Task: estimate the HSE06 result for a complex of C replacing O and W replacing Hf in m-hafnium oxide (charge -1, spin 1/2, on the O site with 4 Hf at a mean 2.20 Å, about C1 symmetry, nucleus: Hf with 7 O at 2.04 to 2.27 Å, 3.43 Å from the atom with the most spin) (remark: hardly checked against measurements for such a metal; the isotropic part lacks core polarization).
Answer: isotropic hyperfine coupling constant of ¹⁷⁷Hf 16.8 MHz and ¹⁷⁷Hf anisotropic hyperfine parameter b (A∥ = a + 2b) -0.42 MHz

Task: estimate the DD-PBE0 on HSE06 geometries result for Ti on Hf's site next to a vacancy of Si in HfSiO4 in I41/amd (charge -3, spin 1/2, about Cs symmetry, nucleus: Hf with 8 O at 1.97 to 2.40 Å, 2.12 Å from the atom with the most spin) (remark: the isotropic part lacks core polarization).
Answer: isotropic hyperfine coupling constant of ¹⁷⁷Hf 0.08 MHz and ¹⁷⁷Hf anisotropic hyperfine parameter b (A∥ = a + 2b) 1.43 MHz

Q: What does HSE06 give for a complex of C replacing O and C replacing O in HZO in Pc, No. 7 (polar orthorhombic phase, Hf and Zr in alternate (001) planes, charge -1, spin 1/2, on the O site with 2 Hf and 2 Zr at a mean 2.19 Å and the O site with 2 Hf and 2 Zr at a mean 2.19 Å, about C1 symmetry, nucleus: Hf with 6 O at 2.04 to 2.42 Å and 1 C at 2.56 Å, 2.56 Å from the atom with the most spin) (remark: hardly checked against measurements for such a metal; this charge is never the stable one; the orbital term is left out, and may be large; the isotropic part lacks core polarization)?
A: The isotropic hyperfine coupling constant of ¹⁷⁷Hf is 48.1 MHz and the ¹⁷⁷Hf anisotropic hyperfine parameter b (A∥ = a + 2b) is 6.04 MHz.

Task: estimate the PBEsol on HSE06 geometries result for C on Al's site next to Hf on Al's site in α-Al2O3 in R-3c (charge +1, spin 1/2, about C3 symmetry, nucleus: Hf with 6 O at 1.99 to 2.08 Å, part of the defect, 3.09 Å from the atom with the most spin) (remark: this charge is never the stable one; the isotropic part lacks core polarization).
Answer: isotropic hyperfine coupling constant of ¹⁷⁷Hf -3.74 MHz and ¹⁷⁷Hf anisotropic hyperfine parameter b (A∥ = a + 2b) 0.27 MHz

Q: What does r2SCAN on HSE06 geometries give for a complex of Hf replacing Si and P replacing Si in alpha-quartz silica (charge 0, spin 1/2, about C1 symmetry, nucleus: Hf with 5 O at 1.91 to 2.82 Å, part of the defect, 3.17 Å from the atom with the most spin) (remark: this charge is never the stable one; the isotropic part lacks core polarization)?
A: The isotropic hyperfine coupling constant of ¹⁷⁷Hf is 3.98 MHz and the ¹⁷⁷Hf anisotropic hyperfine parameter b (A∥ = a + 2b) is 0.22 MHz.